Compound  Symmetry  Case  experiment  Method  Result
CdHgTe2  Pmn21  (100) surface, 9.2 Å film  -  DFT-PBEsol  conduction band minimum below the vacuum level 4.0 eV
InGaZnO4  R3m, #160  (11-20) face, film thickness 8.4 Å  -  PBE+D3  IP 6.1 eV
HfZr3Se8  P-3m1, #164  -  -  PBE+D3(BJ)  atomic volume 24 Å³/atom
akimotoite (MgSiO3)  -  -  MgSiO3 (enstatite, Pbca): band gap 8.8 eV (300 K, normal-incidence specular reflectance)  DFT-PBEsol  calculated lowest direct bandgap 5.867 eV